Computed values

[HSE06 with spin–orbit coupling] GaInS3TeZn (#1), conduction-band electrons: thermoelectric power at 300 K and a carrier density of 1e+18 cm⁻³ = -303 uV/K, thermoelectric power at 300 K and a carrier density of 1e+19 cm⁻³ = -127 uV/K, thermoelectric power at 300 K and a carrier density of 1e+20 cm⁻³ = -41 uV/K
[hybrid DFT (HSE06)] F3FeRb (#65): ε∞ = 2.33, refractive index = 1.53, birefringence Δn = 0.015, normal-incidence reflectance below the band gap = 0.044, αe = 5.33 Å³ per formula unit
[DFT (r2SCAN)] K3SbO4 (P2/c): volume per atom = 16 A^3/atom
[hybrid DFT (HSE06)] Cu2MnSnTeSe3 (Cm): ε∞ = 8.80, refractive index = 2.97, birefringence Δn = 0.186, normal-incidence reflectance below the band gap = 0.246, αe = 34.0 Å³ per formula unit
[DFT (r2SCAN)] O6Sc2W (#136), temp. 300 K: lattice thermal conductivity κL = 10 W/(m K), kL (no isotope scattering) = 10 W/(m K), lattice contribution to the thermal conductivity with 100 nm grains = 6.4 W/(m K), thermal diffusivity α (lattice only) = 3.8 mm²/s, ρc_v = 2.65 MJ/(m³ K), heat-capacity-weighted anharmonic phonon linewidth as a percentage of frequency = 2.3
[HSE06 with spin–orbit coupling] PS2SeZn (#12), conduction-band electrons: maximum power factor per unit relaxation time (PF/τ) for Seebeck magnitudes ≥ 100 μV/K at 300 K = 2.4 ×10¹⁰ W/(m K² s), maximum power factor per unit relaxation time (PF/τ) for Seebeck magnitudes ≥ 100 μV/K at 600 K = 36 ×10¹⁰ W/(m K² s)
[r2SCAN with spin–orbit coupling] As2BaPd (#63) (remark: The undoped crystal's own electrons and holes change the coefficient by 10 μV/K or more up to 10²¹ per cm³ at 300 K, up to 10²¹ at 600 K and up to 10²¹ at 900 K, and the second set's often at heavier doping and lower temperature too. Those values, of which some even have their sign reversed, hang on the overlap, and on giving electrons and holes the same relaxation time. r2SCAN can close a real gap. HSE06 gives these bands no gap): intrinsic electrical conductivity divided by the relaxation time at 300 K = 270 ×10¹⁸ per Ω m s, intrinsic electrical conductivity divided by the relaxation time at 600 K = 270 ×10¹⁸ per Ω m s, intrinsic electrical conductivity divided by the relaxation time at 900 K = 270 ×10¹⁸ per Ω m s
[DFT (r2SCAN)] stannite copper cadmium germanium sulfide: energy above the convex hull = 0.0 meV per atom, cohesive energy (E_coh) = 3.59 eV atom⁻¹, mass density = 4.62 g cm⁻³ [experiment: Cu2CdGeS4 (orthorhombic, Pmn21): density 4.6 g/cm³ (from X-ray cell)]
[DFT (r2SCAN)] Mn6Sn6Zr (#191): rms vibrational amplitude of zirconium in the c direction at 298 K = 0.099 Å, √⟨u_⊥c²⟩ of Zr at 298 K = 0.085 Å, rms vibrational amplitude of manganese in the c direction at 298 K = 0.086 Å, √⟨u_⊥c²⟩ of Mn at 298 K = 0.087 Å, rms vibrational amplitude of tin in the c direction at 298 K = 0.078 Å, √⟨u_⊥c²⟩ of Sn at 298 K = 0.088 Å
[DFT (r2SCAN)] YAsO3 (R3m) (remark: signs depend on the cell's orientation): piezo constant e15 = -0.32 C/m2, piezo constant e22 = 0.36 C/m2, piezo constant e31 = -0.22 C/m2, piezo constant e33 = 0.13 C/m2
[r2SCAN+rVV10] Ti3Se2 (I4/mmm): dNN(Ti–Se) = 2.58 Å
[r2SCAN with spin–orbit coupling] thortveitite-type magnesium pyrophosphate, holes: thermoelectric power at 300 K and a carrier density of 1e+18 cm⁻³ = 641 uV/K, thermoelectric power at 300 K and a carrier density of 1e+19 cm⁻³ = 444 uV/K, thermoelectric power at 300 K and a carrier density of 1e+20 cm⁻³ = 251 uV/K, thermoelectric power at 300 K and a carrier density of 1e+21 cm⁻³ = 93 uV/K
[HSE06 with spin–orbit coupling] RbOH·H2O (#36), holes (remark: The holes are so heavy that they may hop rather than move in bands, which the calculation assumes): (PF/τ)_max (300 K) = 16 ×10¹⁰ W/(m K² s), (PF/τ)_max (600 K) = 16 ×10¹⁰ W/(m K² s), (PF/τ)_max (900 K) = 15 ×10¹⁰ W/(m K² s)
[r2SCAN with spin–orbit coupling] NbP (I41md), electrons (remark: The undoped crystal's own electrons and holes change the coefficient by 10 μV/K or more up to 10²⁰ per cm³ at 300 K, up to 10²¹ at 600 K and up to 10²¹ at 900 K, and the second set's often at heavier doping and lower temperature too. Those values hang on the overlap, and on giving electrons and holes the same relaxation time. r2SCAN can close a real gap. HSE06 gives these bands no gap): thermoelectric power at 300 K and a carrier density of 1e+18 cm⁻³ = -26 uV/K, thermoelectric power at 300 K and a carrier density of 1e+19 cm⁻³ = -31 uV/K, thermoelectric power at 300 K and a carrier density of 1e+20 cm⁻³ = -56 uV/K, thermoelectric power at 300 K and a carrier density of 1e+21 cm⁻³ = -46 uV/K
[r2SCAN with spin–orbit coupling] AlInSe4Zn (#82): intrinsic electrical conductivity divided by the relaxation time at 900 K = 7.2e-05 ×10¹⁸ per Ω m s
[DFT (r2SCAN)] As2BaF22Xe5 (#69): energy above the convex hull = 0.0 meV per atom, cohesive energy (E_coh) = 2.59 eV atom⁻¹, mass density = 4.09 g cm⁻³, DFT+SOC formation energy = -1.700 eV atom⁻¹
[DFT (r2SCAN)] O8ScSi2Ta (#119), temp. 300 K: phonon frequency below which 50% of the heat is carried for a grain size of 100 nm = 120 cm^-1, phonon frequency below which 90% of the heat is carried for a grain size of 100 nm = 345 cm^-1
[r2SCAN+rVV10] As2Te5 (#12): vibrational free energy F_vib at T = 50 K = 17 meV per atom, vibrational free energy F_vib at T = 100 K = 9 meV per atom, vibrational free energy F_vib at T = 200 K = -23 meV per atom, vibrational free energy F_vib at T = 298 K = -66 meV per atom, vibrational free energy F_vib at T = 600 K = -243 meV per atom, vibrational free energy F_vib at T = 1000 K = -537 meV per atom
[DFT (r2SCAN)] Ca2HfTiO6 (P21/c): Ca-projected mean phonon frequency = 208 cm^-1, Hf-projected mean phonon frequency = 161 cm^-1, Ti-projected mean phonon frequency = 308 cm^-1, O-projected mean phonon frequency = 411 cm^-1
[r2SCAN+rVV10 and r2SCAN] Au3NbTe4 (#215) (remark: signs depend on the cell's orientation): piezo constant e14 = -0.16 C/m2
[r2SCAN+U] Ba2CoO6Ru (#12): energy above the convex hull = 0.0 meV per atom, mass density = 6.60 g cm⁻³
[r2SCAN+rVV10] AuGaSe2 (#84), temp. 300 K: phonon frequency below which 50% of the heat is carried for a grain size of 100 nm = 40 cm^-1, phonon frequency below which 90% of the heat is carried for a grain size of 100 nm = 125 cm^-1
[DFT (r2SCAN)] LaP2Rh2 (#129): La-projected mean phonon frequency = 121 cm^-1, Rh-projected mean phonon frequency = 150 cm^-1, P-projected mean phonon frequency = 279 cm^-1
[r2SCAN with spin–orbit coupling] CuPt-ordered InAs0.5P0.5, holes (remark: The undoped crystal's own electrons and holes change the coefficient by 10 μV/K or more up to 10¹⁸ per cm³ at 600 K and up to 10¹⁹ at 900 K, and the second set's often at heavier doping and lower temperature too. Those values, of which some even have their sign reversed, hang on the gap, and on giving electrons and holes the same relaxation time. r2SCAN usually makes a gap too narrow. HSE06 gives these bands a gap of 0.74 eV): maximum power factor per unit relaxation time (PF/τ) for Seebeck magnitudes ≥ 100 μV/K at 300 K = 6.3 ×10¹⁰ W/(m K² s), maximum power factor per unit relaxation time (PF/τ) for Seebeck magnitudes ≥ 100 μV/K at 600 K = 29 ×10¹⁰ W/(m K² s)